First-principles data

r2SCAN+rVV10 gives β-TeI (temperature: 600 K) a third-order anharmonic force in classically sampled thermal configurations as a percent of the harmonic force of 29, a four-phonon percentage of the total scattering rate of heat-carrying phonons of 23 and a wave-like tunneling share of κ_L in percent of 19.
DFT (r2SCAN) predicts that cubic BaSnO3 (space group Pm-3m) (at 600 K) has a third-order anharmonic force in classically sampled thermal configurations as a percent of the harmonic force of 21, a four-phonon percentage of the total scattering rate of heat-carrying phonons of 19 and a wave-like tunneling share of κ_L in percent of 10.
r2SCAN+rVV10 gives monoclinic ScOI (space group C2/m, #12) (temperature: 300 K) a third-order anharmonic force in classically sampled thermal configurations as a percent of the harmonic force of 15, a four-phonon percentage of the total scattering rate of heat-carrying phonons of 13 and a wave-like tunneling share of κ_L in percent of 5.
r2SCAN+rVV10 predicts that monoclinic Ba6Te5S (space group C2/m, #12) (temperature: 600 K) has a third-order anharmonic force in classically sampled thermal configurations as a percent of the harmonic force of 28, a four-phonon percentage of the total scattering rate of heat-carrying phonons of 17 and a wave-like tunneling share of κ_L in percent of 17.
r2SCAN+U predicts that cubic Ni-I boracite (Ni3B7O13I) (temperature: 300 K) has a third-order anharmonic force in classically sampled thermal configurations as a percent of the harmonic force of 10, a four-phonon percentage of the total scattering rate of heat-carrying phonons of 7 and a wave-like tunneling share of κ_L in percent of 37.
DFT (r2SCAN) gives orthorhombic Er3GaS6 (space group Cmc21, #36) (temperature: 600 K) a third-order anharmonic force in classically sampled thermal configurations as a percent of the harmonic force of 25, a four-phonon percentage of the total scattering rate of heat-carrying phonons of 10 and a wave-like tunneling share of κ_L in percent of 16.
DFT (r2SCAN) predicts that rhombohedral BaPtF (space group R-3m, #166) (temperature: 600 K) has a third-order anharmonic force in classically sampled thermal configurations as a percent of the harmonic force of 27, a four-phonon percentage of the total scattering rate of heat-carrying phonons of 13 and a wave-like tunneling share of κ_L in percent of 4.
r2SCAN+rVV10 predicts that hexagonal ordered GaTe0.25Se0.75 (space group P63mc, #186) (temperature: 600 K) has a third-order anharmonic force in classically sampled thermal configurations as a percent of the harmonic force of 25, a four-phonon percentage of the total scattering rate of heat-carrying phonons of 17 and a wave-like tunneling share of κ_L in percent of 1.